DFT results

Ba2RuTaO6 (P4/mmm, tetragonal) by DFT (PBE) (remark: doubtful: it includes the strain energy of another functional's geometry) → enthalpy of formation -2.4 eV/atom
rutile TiO2, (001) biaxial strain, ε = +1.5% by PET-OMat-S (machine-learned potential) → lowest Γ-point phonon frequency excluding acoustic modes (imaginary reported as negative) -142.4 cm-1